Computed values

formula; symmetry; system; method; remark; A_iso(¹³⁹La) [MHz]; anisotropic ¹³⁹La hyperfine coupling constant b (A∥ = a + 2b) [MHz]
hexagonal La2O3; P-3m1, trigonal; substitutional antimony impurity at the lanthanum site, charge -1, spin 1/2, about Cs symmetry, nucleus: La with 7 O at 2.34 to 2.77 Å, 4.03 Å from the atom with the most spin, mean of 2 alike; HSE06; "this charge is never the stable one; the isotropic part lacks core polarization"; 21.5; 2.98